Computed values

Formula & System & Method & Shortest non-bonded Ti...C distance between molecules [Å] \\
\hline
solid Ti(C5H5)(C3H3N2)Cl2 (C3H3N2 has SMILES c1cn[n-]c1) & molecular crystal, space group Pbca, 8 formula units per primitive cell & rev-vdW-DF2 & 4.14 \\